Calculated properties

According to MACE-MPA-0 (machine-learned potential), yttrium bismuth selenide (Y3BiSe4) in Pm-3m (remark: doubtful: the cell and its end members may not have kept one structure) has a BiSe–YSe mixing energy (Fm-3m endmembers as reference) of 67.01 meV per atom.